| Compound | Case | Method | Zn Bader charge [e] | Combined Bader charge of the ligands [e] | Outward relaxation of the Zn atom [Å] | Smallest bond length linking the zinc atom to the surface [Å] | CN of Zn to the surface (remaining bonds, excluding ligands) |
|---|---|---|---|---|---|---|---|
| pristine wurtzite ZnO(10-10) | top Zn atom (originally bonded to 3 O) carrying 1 SCH3 (the surface has 1 H on its O atoms), 1.34 nm² slab cell | r²SCAN+rVV10 | 1.20 | -0.42 | 0.43 | 1.95 | 3 |